First-principles data

the HfF₄ + Si₂H₆ → Hf(SiH₃)F₃ + SiH₃F silylation transition state in the gas phase (S = 0 pathway) was studied in ωB97X-D3(BJ), where its bond-forming Si···F distance equals 1.73 Å and its forming-bond Si-F Mayer BO equals 0.73.
Within r²SCAN, an O atom (bonded to 2 In, 1 Ga and 1 Zn; 2.44 Å from the defect) at an O vacancy (charge 0; the missing O was bonded to 2 Ga and 1 Zn; nearest metals Ga at 1.4 Å, Ga at 1.7 Å, Zn at 2.0 Å, Zn at 3.0 Å and In at 3.2 Å) in non-crystalline In–Ga–Zn oxide with [In]:[Ga]:[Zn] = 2:1:2 (remark: such values missed their lab check; a learned potential made the glass) is found to have an electric quadrupole coupling constant C_Q of the O-17 nucleus of -3.85 MHz and a quadrupolar asymmetry parameter ηQ of 0.34.
Within PBE0-D3(BJ)//ωB97X-D3(BJ), gas-phase negative ion formation via e⁻ + C₂F₃Cl → C₂F₃ + Cl⁻ (parent molecule: chlorotrifluoroethylene) (remark: not checked against measurements) is found to have a thermochemical reaction threshold ΔE(0 K) of 0.62 eV.
Within LAK on r2SCAN geometries, an O atom (bonded to 3 Zn; 3.82 Å from the defect) at interstitial H (charge -1; as a hydroxyl; nearest metals Zn at 2.4 Å, Zn at 2.4 Å, Zn at 2.6 Å, Zn at 2.6 Å and Zn at 2.7 Å) in amorphous Ga-Zn mixed oxide with a molar Ga-to-Zn ratio of 1:5 (remark: such values missed their lab check; a learned potential made the glass; metals trap two of the electrons, and in HSE06 such forms are almost never as stable as charge +1; includes a lasting rearrangement of the glass) is found to have an electric quadrupole coupling constant C_Q of the O-17 nucleus of 3.76 MHz.
an isolated system of one neutral arsenic atom and one neutral molybdenum atom (energies in the center-of-mass system, collision at zero impact parameter, lowest state found) was studied in scalar-relativistic CCSD(T) (remark: not checked against measurements; less sure, as one determinant describes the pair poorly), where its minimum approach distance at an energy of 100 eV equals 1.110 Å.
An O atom (bonded to 1 Ga and 2 Zn at 1.83 to 1.94 Å) in non-crystalline In–Ga–Zn oxide with [In]:[Ga]:[Zn] = 1:3:6 (melt-quench model no. 1, without defects) was studied in r²SCAN (remark: such values missed their lab check; a learned potential made the glass; the sign means little, as η is near 1), where its electric quadrupole coupling constant C_Q of the O-17 nucleus equals -4.53 MHz and its quadrupolar asymmetry parameter ηQ equals 0.92.
gaseous AlH3(OMe2) (name: (dimethyl ether)trihydridoaluminium) was studied in ωB97X-D3(BJ), where its zero-point energy correction equals 2.813 eV.
Within r2SCAN on r2SCAN+rVV10 geometries, an F atom (in F4H2NW; bonded to W; accepting 2 H bonds from O; one of 4 alike) of the adsorbed product of the step O-WF5* + NH3 → O-WF4(NH2)* + HF (earlier: WF6 binds at O-H and loses F as HF) on hydroxylated α-cristobalite SiO₂(101) (single silanols, 4.9 OH/nm²) (at a coverage of 0.61/nm²) (remark: the product may have lower forms) is found to have a Bader charge on F in the ground state of -0.68 e, a net Bader charge of the core-ionized fluorine atom, core-hole charge included of 0.01 e, a Bader electrons gained by the adsorbate upon core-hole creation (overestimates the charge transfer) of 0.15 and a spread of initial-state F 1s binding-energy shifts over like sites (maximum minus minimum) of 0.57 eV.
CoSi2 [Fm-3m] (fluorite-type structure, in uniaxial strain normal to (111), lateral lattice held) was studied in r²SCAN, where its separation of the neighboring silicon atoms pulled apart most under tensile loading to 0% strain equals 2.656 Å, its separation of the neighboring silicon atoms pulled apart most under tensile loading to 1.2% strain equals 2.680 Å, its separation of the neighboring silicon atoms pulled apart most under tensile loading to 3% strain equals 2.718 Å, its separation of the neighboring silicon atoms pulled apart most under tensile loading to 6% strain equals 2.783 Å, its separation of the neighboring silicon atoms pulled apart most under tensile loading to 9% strain equals 2.864 Å and its separation of the neighboring silicon atoms pulled apart most under tensile loading to 10.5% strain equals 2.910 Å.
Within PBE0-D3(BJ) on r2SCAN+rVV10 geometries, one Ne atom in methyl-terminated OSG (SiCOH) with Me/Si ≈ 0.33 (Si₃₀C₁₀O₅₅H₃₀ cell) (remark: not checked against measurements; the glass is a bond-switching model) is found to have a median over 5 cells of the minimum solution energy (relative to the free gas, negative if bound) of -0.07 eV.
the vapor-phase ligand metathesis of WF₆ with SiH₂I₂ giving WF₅I and SiH₂FI was studied in ωB97M-V//ωB97X-D3(BJ) (remark: not checked against measurements), where its activation enthalpy at 298 K relative to the separated reactants on the singlet surface equals 124.9 kJ/mol.
A C–Si defect pair (C_{O}–Si_{Hf}) in monoclinic HfO₂ [P2₁/c] (charge +4, at a 3-fold site of O, C1 symmetry, local vibrational mode: the 3rd highest of 3) was studied in PBEsol at r2SCAN's lattice (remark: its lab check passed, but had no case like this; may lie within the host's longitudinal optical band), where its harmonic wavenumber equals 840 1/cm.
an isolated system of one neutral aluminum atom and one neutral molybdenum atom (lowest of the calculated electronic states) was studied in scalar-relativistic r2SCAN, where its energy of the highest occupied orbital at an internuclear distance of 0.2 Å equals -2.83 eV, its energy of the highest occupied orbital at an internuclear distance of 0.25 Å equals -2.72 eV, its energy of the highest occupied orbital at an internuclear distance of 0.3 Å equals -2.78 eV, its energy of the highest occupied orbital at an internuclear distance of 0.35 Å equals -2.97 eV, its energy of the highest occupied orbital at an internuclear distance of 0.4 Å equals -3.22 eV and its energy of the highest occupied orbital at an internuclear distance of 0.45 Å equals -4.09 eV.
Within optB88-vdW//rev-vdW-DF2, NH₃ on Co(0001) (remark: the same calculation in rev-vdW-DF2 missed its lab check) is found to have an adsorption energy (negative values indicate binding) of -0.90 eV.
Within r2SCAN+rVV10//rev-vdW-DF2, HN(CH₃)₂* on TiSi₂(131) (C54 phase, Si/Ti termination, cell with a < b < c) (remark: the same calculation in rev-vdW-DF2 missed its lab check on binding energies) is found to have a Gibbs free energy change on adsorption (harmonic) at 200 °C and 10 Pa of -0.53 eV, a Gibbs free energy change on adsorption (harmonic) at 300 °C and 10 Pa of -0.29 eV and a Gibbs free energy change on adsorption (harmonic) at 400 °C and 10 Pa of -0.04 eV.
Within HSE, a F–F defect pair (Fᵢ–Fᵢ) in InGaZnO₄ [P2/m] (Ga and Zn ordered in rows, charge -1, spin 1/2, about Cs symmetry, nucleus: O with 2 Ga at 1.91 Å and 1 Zn at 2.24 Å, part of the defect and with the most spin) (remark: this charge is never the stable one) is found to have an atomic p spin population ρp (PAW sphere) of 0.653 electrons.
Within RPBE, ZrB₂ [P6/mmm] (structure type AlB₂, shear plane (10-10), shear direction [-12-10], other σij = 0) is found to have a Cauchy shear stress τ under 1.4% shear deformation of 3.43 GPa, a Cauchy shear stress τ under 3.5% shear deformation of 8.55 GPa, a Cauchy shear stress τ under 7% shear deformation of 16.8 GPa, a Cauchy shear stress τ under 10.5% shear deformation of 24.5 GPa, a Cauchy shear stress τ under 14% shear deformation of 31.1 GPa and a Cauchy shear stress τ under 17.5% shear deformation of 34.8 GPa.
tetragonal ZrO₂ (P42/nmc) doped with nitrogen on 3.12% of the anion sites, charge-balanced by oxygen vacancies on 1.56% of the O sites (Zr₃₂O₆₁N₂ cell, energetically most favorable orientation of this phase when held to the polar phase's (001) plane at 0% equibiaxial strain) was studied in GGA-PBEsol (remark: not checked against measurements), where its ⟨ε∞⟩ equals 5.66.
Within HSE06 on r2SCAN+rVV10 geometries, a (101) superlattice of rutile TiO2 and GeO2 (1 and 1 cation planes in turn, stress-free, space group P21/c) (remark: not checked against measurements) is found to have a computed E_gap of 3.2 eV.
an unsupported 6-cation-layer (100) slab cleaved from ferroelectric o-ZrO₂ (Pca21) (polar axis [001], HF-covered surfaces (2 HF/26 Å² each)) was studied in r2SCAN+rVV10 (remark: not checked against measurements; sensitive to the arrangement of H; the k-mesh can miss a band edge), where its ionisation potential averaged over the two faces equals 7.71 eV, its Eea averaged over the two sides equals 3.23 eV and its computed E_gap (counting any surface states) equals 4.5 eV.
the gas-phase dissociation HfBr(NMe2)⁻ → Hf(NMe2) + Br⁻ was studied in ωB97M-V//ωB97X-D3(BJ) (remark: not checked against measurements), where its dissociation energy D_0 equals 1.87 eV.
an adlayer of NH on Sc/Si-terminated ScSi(010) (axes c < a < b) (1.16 nm² cell) was studied in r2SCAN+rVV10//rev-vdW-DF2 (remark: not checked against measurements), where its mean reaction energy per adsorbate for forming the adlayer from NH₃(g) and H₂(g), at 0.9 nm⁻² equals -0.40 eV, its mean reaction energy per adsorbate for forming the adlayer from NH₃(g) and H₂(g), at 3.4 nm⁻² equals -0.64 eV and its mean reaction energy per adsorbate for forming the adlayer from NH₃(g) and H₂(g), at 11.2 nm⁻² equals -0.63 eV.
The reaction SiH4(g) → SiH3* + H* (dissociative adsorption; SiH3 goes to the Ge rest atom and H to the Ge adatom) at an adatom and the nearest rest atom (bare Ge and bare Ge) on clean Ge(111)-2×2 with adatoms (1.66 nm² cell) was studied in rev-vdW-DF2//r2SCAN+rVV10 (remark: r2SCAN+rVV10 missed its lab check on barriers), where its activation barrier from the adsorbed state equals 0.92 eV, its apparent activation energy (TS relative to the separated reactants) equals 0.68 eV, its Ea,rev equals 1.23 eV and its overall energy barrier (largest rise from any state to a later one) equals 0.92 eV.
the AlCl₃⁺ + AlCl₃ + 2e⁻ channel in electron ionization of gaseous Al₂Cl₆ was studied in CCSD(T)//ωB97X-D3(BJ) (remark: not checked against measurements), where its thermochemical reaction threshold ΔE(0 K) equals 12.85 eV.
Within DLPNO-CCSD(T)/CBS//B3LYP-D4 plus ωB97M-V/SMD solvation, the aqueous cleavage of the B-F bond of [B(OH)3-F]⁻ by water (3 further explicit waters, in pure water, dissociative path) (remark: this method missed its lab check; the change with temperature is unreliable) is found to have a lg(k/s⁻¹) per bond from Eyring theory in pure H2O at 80 °C of 4.5 and a lg(k/s⁻¹) per bond from Eyring theory in pure H2O at 160 °C of 4.5.
the gas-phase reaction MoO2Cl2(thf) → MoO2Cl2 + THF (thf: tetrahydrofuran) was studied in PBE0-D3(BJ), where its d_reactant(Mo-O), leaving ligand equals 2.408 Å, its overall Wiberg-Mayer bond order between the leaving ligand and the rest of the complex equals 0.16, its relaxed bond stiffness (inverse compliance) of the bond being cleaved equals 42 N/m, its Bader fragment charge of the leaving ligand before dissociation equals 0.05 e and its electronic dissociation energy with fragments kept at their geometries in the reactant equals 84 kJ/mol.
The reaction P-O + H2O → P-OH + H-O of one molecule with one P-O bond in borophosphosilicate glass with three B and two P to 14 Si (modelled as Si28B6P4O75) (at one 1.56 Å bond picked as typical, with the attacked P bonded to 4 O, and the leaving O to 1 P and 1 Si at an angle of 147° to the bond, with the molecule beside it, before it reacts) was studied in r2SCAN+rVV10 (remark: the glass is a bond-switching model; other bonds change too), where its atoms-in-molecules (AIM) charge on the P undergoing attack equals 3.80 e, its Bader charge on the leaving O atom equals -1.60 e, its Bader charge q of the O from the incoming molecule equals -1.38 e and its Bader charge on the transferred H atom equals 0.70 e.
Within r2SCAN+rVV10, one W atom on free-standing monolayer 1H-WSe2 with a vacancy of one W and three of its Se neighbours (cut from the upper face) (at the site of strongest binding) is found to have a height above the mid-plane of the sheet of -0.18 Å, a Bader charge of W of 0.74 e, a site-projected moment of W (Hirshfeld scheme) of 0.00 Bohr magnetons, a total magnetisation of 0 Bohr magnetons, a closest W–Se distance of 2.47 Å and a shortest W-W separation of 3.02 Å.
the Mo monomer on a monolayer of Pd strained pseudomorphically to Cu(100) was studied in r2SCAN+rVV10 (remark: this method missed its lab check on metal adatoms; probably depends on the cell's size; functionals disagree on its spin; the added element's arrangement is assumed; one such structure, met by chance), where its adsorption energy of the atom from vacuum, after it has incorporated into or reconstructed the surface equals -4.971 eV.
Within r2SCAN+rVV10, Y-substituted wurtzite Al₀.₇₅Sc₀.₂₅N (4.17% cation-site substitution) (stress-free, Al₃₄Sc₁₂Y₂N₄₈ SQS supercell, one configuration, monodomain) (remark: this method missed its lab check) is found to have a d33 of 15.7 pm/V, a d31 of -6.0 pm/V, a d15 of -3.0 pm/V and a d33,f of a substrate-clamped film along the c axis of 9.32 pm/V.
Within PBE0-D3(BJ)//ωB97X-D3(BJ), gaseous BCl2(NHtBu) (name: (tert-butylamino)dichloroborane) (remark: not checked against measurements) is found to have an adiabatic ionization energy of 9.14 eV.
Slip along [010] on the (001) plane of PdGe [Pnma] (cut between planes with d = 0.98 Å, axes chosen so that c > a > b) was studied in LDA on r2SCAN geometries (remark: not checked against measurements), where its unstable stacking energy, atoms relaxed only perpendicular to the fault plane equals 1290 mJ/m².